DFT results

With PET-OMAD-S+D3(BJ) (machine-learned potential), we obtain for tetragonal lithium zinc orthophosphate (LiZnPO$_4$) in #82 a bulk modulus of 69 GPa. With HISS, we obtain for RbSiH3 in P21/m a bulk modulus of 11 GPa. With MACE-MPA-0 (machine-learned potential), we obtain for trigonal CaCu$_2$As$_2$ in #164 a bulk modulus of 62 GPa. With PBEsol, we obtain for tetragonal Rh$_2$IrSb in #139 a bulk modulus of 250 GPa. With MACE-MPA-0 (machine-learned potential), we obtain for orthorhombic ScRuGa in #63 a bulk modulus of 89 GPa. Calculations on RuLiZn2 in P4/mmm with MACE-MPA-0 (machine-learned potential) yield a bulk modulus of 112 GPa. With PBEsol, we obtain for cubic NbRhSi in #216 a bulk modulus of 203 GPa. With SevenNet-0 (machine-learned potential), we obtain for tetragonal TaAgPtPd in #119 a bulk modulus of 236 GPa.